Computed values

Calculations on N on C's site with added H near the interface of nitrided SiO2 on the polar faces of 4H-SiC (6.4 Å into the 4H-SiC from interface 1, the Si face, (0001), of 4H-SiC against nitrided SiO2) with DFT-r2SCAN (remark: one site in one model; not checked against measurements) yield an energy gain on capture of a neutral H atom from vacuum (Fermi level at the centre of the 4H-SiC gap, positive if exothermic) of 0.68 eV and a binding energy with respect to free atomic hydrogen for a Fermi level at the 4H-SiC conduction-band edge (positive means favourable) of 1.99 eV.
Calculations on Sc on Ti's site at the top of the slip by 1/3[-12-10] on (10-10) in Ti in P63/mmc with PBEsol on r2SCAN geometries (remark: not checked against measurements) yield a segregation energy at the site closest to the fault plane (negative = bound) of -0.142 eV.
With transition-state theory on ωB97M-V//r2SCAN+rVV10, we obtain for the reaction O-H* + O-AlEt2* → (O)2AlEt* + C2H6 (later ligand exchange; following O-H* + AlEt3 → O-AlEt2* + C2H6; the grafted Al is bonded to one O and one OH of the surface) on hydroxyl-terminated hexagonal La₂O₃(0001) with a surface OH density of 10.0 nm⁻² (1.20 nm² cell) (remark: r2SCAN+rVV10 missed its lab check on barriers; may be largely strain; other bonds change too) a log10 of k in 1/s for the activated step at a temperature of 100 °C of -3.2, a log10 of k in 1/s for the activated step at a temperature of 200 °C of 0.2, a log10 of k in 1/s for the activated step at a temperature of 300 °C of 2.5 and a log10 of k in 1/s for the activated step at a temperature of 400 °C of 4.0.
Calculations on Sn on Si's site in Ti3SiC2 in P63/mmc with RPBE on r2SCAN geometries (remark: not checked against measurements) yield a solution energy of Sn relative to bulk Sn and bulk Si of 0.53 eV.
Calculations on a C atom (in CH3Zn; bonded to 3 H and Zn) of the adsorbed product of the step O-H* + ZnMe2 → O-ZnMe* + CH4 on hydroxylated (0001) slab of wurtzite ZnO (bridging OH: 5.6 nm⁻²) (coverage 0.92 per nm²) with HSE06 ΔSCF on r2SCAN+rVV10 geometries (remark: its lab check passed, but had no case like this; the slab has an unscreened polarization field; the slab's own field lowers the top's lines by roughly 0.2 eV against the substrate's; the product may have lower forms) yield a C 1s BE (vs. E_vac of the adsorbate-free surface, one-point calibration to experiment) of 287.14 eV.
Calculations on a free-standing (111) slab of polar orthorhombic (Pca21) Hf₀.₅Zr₀.₅O₂ with 5 cation layers (polar axis c, Hf and Zr in alternate planes, with 4 × (O added as a peroxide) on each face per 45 Å² cell) with r2SCAN+rVV10 (remark: not checked against measurements) yield a mean bond length of peroxide O bound to 3 cations (at the polarization's negative face) of 2.24 Å and a mean Bader charge of peroxide O bound to 3 cations (at the polarization's negative face) of -0.75 e.
With r2SCAN on r2SCAN+rVV10 geometries, we obtain for a C atom (bonded to 3 H and B, and to Si of the surface) of intact adsorbed BMe3 on clean NiSi(010) surface (indexed in Pnma with b as the shortest axis) (coverage 0.89 per nm²) (remark: the thin slab distorts; the surface is metastable, as it has a lower form) a ground-state partial charge on C from Bader analysis of -0.90 e, a final-state partial charge on C from Bader analysis, including the charge of the core hole of -1.45 e and a Bader electron gain ΔN of the adsorbate in response to core ionization (overestimates the transferred charge) of 0.49.
With DFT-r2SCAN, we obtain for an O atom (bonded to 3 Ga; 3.85 Å from the defect) at interstitial H (charge -1; as a hydroxyl; nearest metals Ga at 2.3 Å, Ga at 2.6 Å, In at 2.7 Å, Ga at 2.8 Å and Ga at 3.1 Å) in amorphous In-Ga-O with In:Ga = 1:5 (remark: such values missed their lab check; a learned potential made the glass; metals trap two of the electrons, and in HSE06 such forms are almost never as stable as charge +1) a ¹⁷O quadrupole coupling constant (C_Q) of 4.75 MHz and a quadrupolar asymmetry parameter ηQ of 0.41.
With DFT-r2SCAN, we obtain for a Ga atom (bonded to 4 O; 3.17 Å from the defect) at an O vacancy with one H 3.5 Å away (charge -1; as H on metal; the missing O was bonded to 2 Ga and 1 Zn; the metals nearest to the vacant site are Ga at 1.3 Å, Ga at 1.8 Å, Zn at 2.1 Å, Ga at 3.2 Å and Ga at 3.5 Å) in amorphous Ga-Zn-O with Ga:Zn = 2:1 (remark: such values missed their lab check; a learned potential made the glass; metals trap two of the electrons) a nuclear quadrupole coupling constant C_Q of ⁷¹Ga of 30.8 MHz and a quadrupolar asymmetry parameter ηQ of 0.25.
With r2SCAN+rVV10, we obtain for a Hf adatom on Pt(100) an adatom–Pt bond length (shortest) at the lowest-barrier diffusion transition state of 2.35 Å, an adatom height at the transition state of the easiest hop, relative to the clean surface's outermost atom of 1.75 Å, a q_Bader(TS), lowest-barrier hop of 1.60 e and an absolute Hirshfeld spin moment of the adatom at the saddle point of the easiest hop of 0.00 Bohr magnetons.
Calculations on the band of the antisymmetric Si-O stretch of OH bonded to Si (mixed with the bend of OH bonded to Si; one mode per cell) at the reacting site after the step O-H* + SiMe3Cl → O-SiMe3* + HCl on a-SiO₂ with 4.1 surface OH sites per nm² (1.5 nm² cell) with r2SCAN+rVV10 (remark: not checked against measurements; one small patch, and a learned potential made the glass; the product may have lower forms) yield an infrared band strength per cell for out-of-plane polarisation of 7.9 km/mol.
With DFT-r2SCAN, we obtain for a freestanding (010) thin film (t = 0.62 nm) of orthorhombic TiSi₂ in No. 70 (with a the shortest axis and c the longest, 9 atomic layers, both faces Si-terminated and cut 0.72 Å above the next Ti layer, with 4.9 F atoms/nm² adsorbed in an ordered layer on the top face, 300 K, current along [10-1]) (remark: not checked against measurements) a ballistic conductance per unit width of 1.90 G₀/nm, a ballistic conductance per unit cross-sectional area of 0.239 ×10¹⁵ S/m², a ballistic conductance per unit area relative to bulk of 0.410, a bulk-normalized conductivity (CRTA, same τ as bulk) of 0.170 and a ballistic conductance relative to the clean film along the same crystal direction of 0.514.
With DFT-PBEsol, we obtain for the band of the skeletal bend at C bonded to three C, Pt and Ru (mixed with the skeletal bend at CH bonded to two C and Pt; Ru-C stretch of CH2 bonded to C and Ru; the 3rd highest in wavenumber of 4 such; one mode per cell) at the reacting site after the step Pt(MeCp)Me3 → C9H15Pt* + H* (Pt(MeCp)Me3 dissociates at a C-H bond of the ring's methyl) on Ru(0001) with 0.25 ML of O in hcp hollows, (2×2) (1.0 nm² cell) (remark: such values missed their lab check in r2SCAN+rVV10; the product may have lower forms) a vibrational frequency in the harmonic approximation of 376 cm^-1.
Calculations on an ordered monolayer of the alkyne C12H5F17 (Ge-H* + R-C≡CH → Ge-CH=CHR*, R = 1H,1H,2H,2H-perfluorodecyl) on (111) face of Ge with one Ge–H bond per top-layer atom (3.61 molecules per nm², 2 per cell) with r2SCAN+rVV10 on rev-vdW-DF2 geometries (remark: not checked against measurements) yield an average reaction energy per adsorbate (uncoated surface and gas as reference, negative = favourable) of -2.80 eV.
Calculations on the etch step (*Br)(*P)InBr2 → the surface without it + InBr3(g) (InBr3 leaving; once the site has reacted with 3 Br2) on bare InP(110) surface (1.47 nm² cell) with r2SCAN+rVV10 yield a ZPVE correction to the reaction energy to the isolated products of -0.02 eV.
Calculations on Se-site Sb in free-standing 1T-SnSe₂ single layer with rev-vdW-DF2 (remark: depends on the cell's size; not checked against measurements) yield a neutral-defect formation energy with μ_Sb and μ_Se from solid Sb and solid Se of 0.87 eV.